Formula; System; Method; Remark; Result
the aqueous cleavage of the Si-Cl bond of Si(SiH3)3-Cl (a cluster model of silicon after a halogen's etch) by HO2⁻ (keeping its O-O bond); 3 further explicit waters, etchant at 1 mol/L, associative path; ωB97M-V/SMD//B3LYP-D4; this method missed its lab check; electronic energy of the intermediate relative to the separated reactants (adduct) -124.9 kJ/mol
HF attack on an YF2(H2O)-OY(OH)2(H2O) cluster representing Y2O3 with Y–O bond rupture in aqueous medium; pathway with the entering group first bound to the metal, at 1 M etchant with 3 more explicit waters; ωB97M-V/SMD//B3LYP-D4; "this method missed its lab check; includes the metal's uptake of water; the metal may hold too few waters; forms with a further bridge, which can be much lower, were left out"; "electronic energy of the intermediate relative to the separated reactants (with the bond whole and a new group other than water on the metal) -204.1 kJ/mol; electronic energy of the second transition state relative to the separated reactants (Y-O breaks) -155.1 kJ/mol"